Computed values

* B2 ScIr (Pm-3m), (110) surface, 11.3 Å film: r2SCAN+rVV10 surface energy 2.3 J/m2
* Bi5SbS3Te6 (Cm), two-dimensional crystal, 1 layer: PET-OMAD-S+D3(BJ) (machine-learned potential) formation energy -0.1 eV/atom
* Al4In4P5Sb3 (Pm), Ge dopant on a P site (Ge(P)) (site 4 of 5), 1 in 10: r2SCAN meta-GGA (remark: doubtful) substitution energy 1.3 eV
* Ni5Co5Fe2 (C2/m), neutral Fe on the Ni site (Fe(Ni)) (next to 5 Co, 3 Fe and 4 Ni), 36-atom cell: DFT (PBEsol) density of states within about 0.4 eV of the Fermi level 1.056 states/eV per atom, spin polarisation near the Fermi level -54.03 %, net spin moment of the cell 51.47 μB, largest spin moment on one atom 2.673 μB
* ordered Cd0.5Zn0.5S(010) surface (Cm), 5.9 Å film: HISS (remark: doubtful: it includes the strain energy of another functional's geometry) surface energy 0.5 J/m2
* WTaGe (P31m), vanadium dopant on a Ta site, 1 in 9: r2SCAN meta-GGA substitution energy 0.6 eV
* InSc2MgN (P4/mmm), neutral vacancy on the In sublattice (V(In)), 30-atom cell: HSE06 hybrid DFT density of states within about 0.4 eV of the Fermi level 0.295 states/eV per atom
* zinc-blende MgSe (F-43m), Bi substituting for Se, 1 in 27: DFT (PBEsol) net spin moment of the cell 1 μB, largest spin moment on one atom 0.305 μB
* WSrO4, (010)-oriented film, about 12 Å thick (on the ordered crystal's own axes), with S for the outermost O: WC electron affinity 4.4 eV
* Al2InPd8 (P-1), neutral vacancy on the Pd sublattice (V(Pd)) (next to 1 Al, 2 In and 9 Pd), 33-atom cell: r2SCAN meta-GGA density of states within about 0.4 eV of the Fermi level 0.381 states/eV per atom
* MgHfPt2SbAs (Fdd2): mBEEF (remark: doubtful: it includes the strain energy of another functional's geometry) formation energy -1.0 eV/atom
* PtSr3 (P312), Y dopant on a Sr site (Y(Sr)), 1 in 18: OFR2 density of states within about 0.4 eV of the Fermi level 0.699 states/eV per atom
* FeGa3Cu4S8 (C2): MACE-MPA-0 (machine-learned potential) bulk modulus 73 GPa
* Al8Cu2Ag3Ni (Pm): DFT (PBEsol) volume 15 Å³/atom
* RhIr3P8 (P1): GW (G0W0@r2SCAN) median energy of the optical transitions 4.846 eV
* Ga3P2As (Cc): r2SCAN+D4 volume 21 Å³/atom
* SnTa3 (Pm-3n), vanadium dopant on a Ta site, 1 in 24: r2SCAN meta-GGA substitution energy 0.1 eV
* Al5Fe (P21/m), neutral vacancy on the Al sublattice (V(Al)) (site 3 of 4), 36-atom cell, Fe-rich: r2SCAN meta-GGA formation energy 1.3 eV
* NiZnYGe2 (I-4m2): HSE06 hybrid DFT calculated band gap 0.0 eV
* Mn5Si3-type Zr5Si3 (P63/mcm), Cd substituting for Zr (15-fold site), 1 in 20: SOGGA11 (remark: doubtful: it includes the strain energy of another functional's geometry) substitution energy 1.7 eV
* ZrAg3NaSe4 (P-43m): BLYP calculated band gap 1.1 eV
* Li2H8AsPC2O6 (P21): r2SCAN+D3(BJ) energy of mixing from LiH4PCO3 and LiH4AsCO3 in the P21/c structure 0.655 meV/atom
* Nb2HfSi2, (100)-oriented film, about 10 Å thick (on the ordered crystal's own axes), with Zr for the outermost Nb: HSE06 hybrid DFT calculated band gap 0.0 eV
* InRh2Zr2(100) surface (P4/mbm), 3.7 Å film: DFT (PBEsol) density of states within about 0.2 eV of the Fermi level 1.021 states/eV per atom
* Ni4Pt3 (Immm): MEAM (force field) volume 13 Å³/atom
* Sn4MnTe5(110) surface (I4), 6.9 Å film: r2SCAN meta-GGA (remark: not the ground state) ionization energy 4.5 eV
* Ga2Co4Mn2C(101) surface (I4/mmm), 12.6 Å film: DFT (PBEsol) density of states within about 0.2 eV of the Fermi level 0.799 states/eV per atom, spin polarisation near the Fermi level -17.25 %, largest spin moment on one atom 2.766 μB
* Ga3AlNP3 (Pmm2), In substituting for Ga (site 3 of 3), 1 in 12: r2SCAN+SOC substitution energy 0.7 eV
* AuRa2O3, (001)-oriented film, about 13 Å thick (on the ordered crystal's own axes), with Sr for the outermost Ra: HSE06 hybrid DFT calculated band gap 0.0 eV
* PtV3N(110) surface (C2/m), 10.6 Å film: DFT (PBEsol) surface energy 2.9 J/m2
* Ni2GeO4 (Fd-3m), Sc dopant on a Ni site (Sc(Ni)), 1 in 8: r2SCAN meta-GGA substitution energy -4.5 eV
* ZnHgCd2Te4 (P-42m), Mn dopant on a Zn site (Mn(Zn)), 1 in 4: r2SCAN meta-GGA net spin moment of the cell 5 μB, largest spin moment on one atom 4.508 μB